Simulation summary

* Ge2Sb2S2Te3 in Cm: DFT (PBE) mean atomic volume 30.4 A^3/atom